Task: estimate the r²SCAN+rVV10 result for the band of the O-H stretch of hydrogen-bonded OH bonded to Si (one mode per cell) at the reacting site after the step O-H* + O-Si(nPr)Cl2* → (O)2Si(nPr)Cl* + HCl (earlier: Si(nPr)Cl3 binds at O-H and loses Cl as HCl) on amorphous SiO2 with a surface OH density of 4.1 nm⁻² (simulation cell of 1.5 nm²) (remark: one small patch, and a learned potential made the glass; the product may have lower forms).
Answer: bond length averaged over the stretching bonds 0.968 Å, axial component of the bond's Cartesian interatomic force constant 45.9 eV/Å² and H···O hydrogen-bond length 1.85 Å